Calculated properties

diamond cubic elemental silicon (space group #227), nearest-neighbor Oᵢ–Au_Si pair, charge +1, Cs symmetry by PBEsol at r2SCAN's lattice -> ⟨d(O–Si)⟩ (defect O, 2 neighbors, 64-site cell, 1 k-point) 1.643 Å
gaseous PEt, name: ethylphosphorus by ωB97X-D3(BJ) -> distance between the central P atom and a coordinating C atom 1.838 Å